Computed values

Formula  Symmetry  Theory  Bulk elastic modulus [GPa]
OsCoU2  C2  r2SCAN  178